When La5CuZn4 in P4/mmm is calculated with r²SCAN, the ρλ figure of merit along the worst transport axis is 19.1 ×10⁻¹⁶ Ω m². We ran r²SCAN on IrPdAg2F8 in P-1, triclinic and found that its bulk elastic modulus is 35 GPa. We ran r²SCAN on AlGa2Hf2 in Fdd2, orthorhombic and found that its elastic constant C11 is 258 GPa, its elastic constant C12 is 76.1 GPa, its elastic constant C13 is 59.5 GPa, its elastic constant C22 is 214 GPa, its elastic constant C23 is 89.3 GPa and its elastic constant C33 is 249 GPa. When Cs3PuNb2O8 in P-3m1 is calculated with r²SCAN, the cell volume per atom is 21 Å^3/atom. When RbErS2O8 in P-3, trigonal is calculated with r²SCAN (remark: 4f levels left out), the E above hull is 16 meV per atom and the crystal density is 3.78 g/cc. When InBa12Si5 in Immm, orthorhombic is calculated with r²SCAN, the formation energy from the elements is -0.4 eV/atom. We ran r2SCAN+rVV10 on GaTl2KCl6 in P-3m1, trigonal and found that its closest Ga–Cl contact distance is 2.38 angstrom, its closest K–Cl contact distance is 3.08 angstrom and its closest Tl–Cl contact distance is 3.12 angstrom. We ran r²SCAN on Cr3V4 in R-3m, rhombohedral and found that its unscreened plasma frequency is 4.56 eV, its Fermi-surface rms average of v_F is 3.35 ×10⁵ m/s, its product of electrical resistivity ρ and carrier mean free path λ is 8.87 ×10⁻¹⁶ Ω m², its lowest Drude plasma frequency is 4.33 eV, its maximum plasma frequency is 4.98 eV and its best-axis ρλ is 7.71 ×10⁻¹⁶ Ω m². When AuCu2Si in Pmmm, orthorhombic is calculated with r²SCAN, the ρλ figure of merit along the worst transport axis is 10.3 ×10⁻¹⁶ Ω m². We ran r²SCAN on BaLaPd4In2 in P-6m2 and found that its interband ε_2 at 0.5 eV is 87, its interband ε_2 at 0.75 eV is 37, its interband ε_2 at 1 eV is 15, its interband ε_2 at 1.25 eV is 11, its interband ε_2 at 1.5 eV is 8.7 and its interband ε_2 at 2 eV is 7.7. We ran r2SCAN+rVV10 on Rb2KInSb2 in Ibam and found that its electron occupation of the 4p subshell per rubidium atom is 6.0, its centre of gravity of the occupied Rb 4p states with respect to the top of the valence band is -12.04 eV, its electron occupation of the 3p subshell per potassium atom is 6.0, its centre of gravity of the occupied K 3p states with respect to the top of the valence band is -14.53 eV, its electron occupation of the 5s subshell per indium atom is 1.2 and its centre of gravity of the occupied In 5s states with respect to the top of the valence band is -5.19 eV. We ran r2SCAN+rVV10 on C12H15ClFN in P21, monoclinic and found that its electron effective mass along the a axis is 2.1 m_e, its effective electron mass in the b direction is 3.1 m_e and its electron effective mass perpendicular to the ab plane is 24 m_e.